Calculated properties

Compound	Space group	System	Functional	Remark	Result
4H-SiC	P63mc	As on Si's site next to interstitial O, 4H polytype, charge -1, on the Si site with 4 C at 1.88 to 1.89 Å	DFT (r2SCAN)	such values missed their lab check	initial-state chemical shift of the silicon 2p binding energy for one atom 3.0 Å from the centre of the defect, referenced to the perfect lattice -0.59 eV; initial-state chemical shift of the carbon 1s binding energy for one atom 3.1 Å from the centre of the defect, referenced to the perfect lattice 0.58 eV; initial-state chemical shift of the carbon 1s binding energy for one atom 3.3 Å from the centre of the defect, referenced to the perfect lattice -1.22 eV; initial-state chemical shift of the carbon 1s binding energy for one atom 3.4 Å from the centre of the defect, referenced to the perfect lattice -1.21 eV; initial-state chemical shift of the silicon 2p binding energy for one atom 3.7 Å from the centre of the defect, referenced to the perfect lattice -0.08 eV; initial-state chemical shift of the carbon 1s binding energy for one atom 3.8 Å from the centre of the defect, referenced to the perfect lattice -0.60 eV
baddeleyite-type HfO2	-	nitrogen interstitial defect, energetically preferred configuration in each charge state	DFT (r2SCAN)	not checked against measurements	trap level E_t − E_v (+/2+) 1.17 eV; dε(+2/+1)/dP, referenced to the VBM -11 meV/GPa; pressure coefficient of the (+2/+1) transition level relative to the conduction band, as depth below the CBM 16 meV/GPa